compound, space group, system, theory, remark, result
amorphous Al3O3N with one added Ru atom, -, "defect charge +2, E_F at mid-gap, mean over cells (lowest-energy site in each)", PBEsol on r2SCAN geometries, not checked against measurements; a learned potential made the glass, solution energy (against bulk Ru) 3.95 eV; solution energy (against a free Ru atom) -3.82 eV
"amorphous Si46N32C26H28 (SiCN:H, [H] = 21 at.%)", -, "one H2O molecule, lowest-energy site in one cell, centered 2.05 Å from the nearest atom of the pristine glass, shortest H–H contact 2.00 Å", PBE0-D3(BJ) on r2SCAN+rVV10 geometries, "not checked against measurements; the glass is a bond-switching model; for the intact gas, which may also react with the glass", "solution energy (from the free gas, negative if bound) -0.66 eV"
porous organosilicate glass (SiCOH) with two methyl groups to three Si (modelled as Si27C18O45H54), -, "one Xe atom, at one cell's lowest site, centred 3.01 Å from the nearest atom of the undisturbed glass, closest contact Xe to H 3.25 Å", r2SCAN on r2SCAN+rVV10 geometries, not checked against measurements; the glass is a bond-switching model, "solution energy (from the free gas, negative if bound) -0.04 eV"
densified non-crystalline SiO2, -, "one CO2 molecule, lowest-energy site in one cell, centered 3.02 Å from the nearest atom of the pristine glass, shortest O–O contact 2.68 Å", rev-vdW-DF2 on r2SCAN+rVV10 geometries, not checked against measurements; the glass is a bond-switching model, "solution energy (from the free gas, negative if bound) -0.15 eV"
tetragonal Al2Cu, I4/mcm, Au on the Al site, RPBE on r2SCAN geometries, not checked against measurements, solution energy (against bulk Au and bulk Al) 0.10 eV
amorphous HfSiO4, -, "one Ar atom, at one cell's lowest site, centred 3.23 Å from the nearest atom of the undisturbed glass, closest contact Ar to O 3.27 Å", PBE0-D3(BJ) on r2SCAN+rVV10 geometries, not checked against measurements; a learned potential made the glass, "solution energy (from the free gas, negative if bound) -0.30 eV"
cubic AlNi, Pm-3m, "bound Cl–vacancy pair, with the vacancy on the Al site,, Cl with 8 Ni and 5 Al neighbors, including Al vacancy formation, chemical potentials from gaseous Cl2 for Cl and the pure element for Al", RPBE on rescaled r2SCAN geometries, not checked against measurements, solution energy (without zero-point energy) 3.93 eV; solution energy (with zero-point energy from r2SCAN) 3.94 eV
amorphous silicon oxycarbide with 9% C and no H (modelled as Si42C10O64), -, "one He atom, at one cell's lowest site, centred 3.03 Å from the nearest atom of the undisturbed glass, closest contact He to O 3.03 Å", r2SCAN on r2SCAN+rVV10 geometries, not checked against measurements; the glass is a bond-switching model, "solution energy (from the free gas, negative if bound) 0.00 eV"
cubic W, Im-3m, "N in an interstitial position, most stable position, N coordination: 6 W, N source: N2(g)", r2SCAN, this method missed its lab check on heats of solution, solution energy (without zero-point energy) 1.50 eV; solution energy (with zero-point energy) 1.53 eV
"hydrogenated amorphous carbon (a-C:H, 36 at.% H, C96H54 cell)", -, "one Ne atom, at the minimum-energy site of one simulation cell, centre 2.71 Å from the closest atom of the guest-free glass, closest contact Ne···H = 2.72 Å", rev-vdW-DF2 on r2SCAN+rVV10 geometries, not checked against measurements; the glass is a bond-switching model, "solution energy (from the free gas, negative if bound) -0.12 eV"
extra antimony atom in organosilicate glass (SiCOH) in which every Si bears one methyl group, -, "defect charge +2, E_F at mid-gap, mean over cells (lowest-energy site in each)", HSE06 on r2SCAN geometries, not checked against measurements; the glass is a bond-switching model, solution energy (against a free Sb atom) 3.13 eV
sp²-hybridized amorphous BN, -, "one He atom, at the minimum-energy site of one simulation cell, centre 2.9 Å from the closest atom of the guest-free glass, closest contact He···B = 2.90 Å", rev-vdW-DF2 on r2SCAN+rVV10 geometries, not checked against measurements; the glass is a bond-switching model, "solution energy (from the free gas, negative if bound) -0.04 eV"
amorphous Al2O3 with one added Co atom, -, "defect charge +2, E_F at mid-gap, mean over cells (lowest-energy site in each)", r2SCAN+rVV10 on r2SCAN geometries, not checked against measurements; a learned potential made the glass, solution energy (against bulk Co) 1.12 eV; solution energy (against a free Co atom) -3.78 eV
cubic ZrN, Fm-3m, "bound Cl–vacancy pair, with the vacancy on the Zr site,, Cl with 6 N and 4 Zr neighbors, including Zr vacancy formation, chemical potentials from gaseous Cl2 for Cl and the pure element for Zr", r2SCAN, not checked against measurements, solution energy (without zero-point energy) 5.45 eV; solution energy (with zero-point energy) 5.49 eV
cubic ScAl3, Pm-3m, Hf on the Al site, RPBE on r2SCAN geometries, not checked against measurements, solution energy (against bulk Hf and bulk Al) 1.09 eV
hexagonal Ta5N6, P63/mcm, Cu on the N site, PBEsol on r2SCAN geometries, not checked against measurements, solution energy (against bulk Cu and N2) 3.74 eV
borosilicate glass with 4 B per 15 Si and one extra Mo atom, -, "defect charge +3, E_F at mid-gap, mean over cells (lowest-energy site in each)", PBEsol on r2SCAN geometries, not checked against measurements; the glass is a bond-switching model, solution energy (against bulk Mo) 9.49 eV; solution energy (against a free Mo atom) 2.38 eV
cubic Cu, Fm-3m, "N–vacancy complex, vacancy creation plus N insertion from a N2 gas reservoir, N–Cu coordination number 5", PBEsol on rescaled r2SCAN geometries, not checked against measurements, solution energy (without zero-point energy) 2.74 eV; solution energy (with zero-point energy from r2SCAN) 2.75 eV
cubic AlIr, Pm-3m, "bound F–vacancy pair, with the vacancy on the Ir site,, vacancy creation plus F insertion beside 6 Al, HF dissociating to supply F and give off H2, removed Ir at the pure element's chemical potential", r2SCAN, "not checked against measurements; the real crystal is probably full of vacancies, unlike this ideal one", solution energy (without zero-point energy) 1.99 eV; solution energy (with zero-point energy) 1.91 eV
WSi2, I4/mmm, Ag on W's site, PBEsol on r2SCAN geometries, not checked against measurements; may not be converged with the cell's size, solution energy (against bulk Ag and bulk W) 3.78 eV
amorphous Si4O5N2, -, "one He atom, at one cell's lowest site, centred 2.86 Å from the nearest atom of the undisturbed glass, closest contact He to O 2.87 Å", PBE0-D3(BJ) on r2SCAN+rVV10 geometries, not checked against measurements; a learned potential made the glass, "solution energy (from the free gas, negative if bound) -0.04 eV"
cubic AlRu, Pm-3m, "Mn on the Al site, chemical-potential range limited by precipitation of the pure elements or by vacancies forming spontaneously, without other compounds as competing phases", r2SCAN, not checked against measurements, "solution energy (Ru-rich, Mn from bulk Mn) -0.57 eV; solution energy (Al-rich, Mn from bulk Mn) 0.86 eV"